First-principles data

Task: estimate the vdW-DF3-opt1 result for a (100)-oriented Ta<sub>6</sub>Ru<sub>5</sub>Rh surface (space group C2/m, No. 12) (18.7 Å slab).
Answer: electronic density of states near the Fermi level (within about 0.2 eV) 0.794 states/eV per atom

Q: What does PBEsol give for a (10-10)-oriented FeCoSi surface (space group P-62m, No. 189) (20.3 Å slab)?
A: The average nearest-neighbor distance is 2.275 Å, the extent of the slab's atomic coordinates along the surface normal is 18.78 Å and the smallest interatomic separation is 2.213 Å.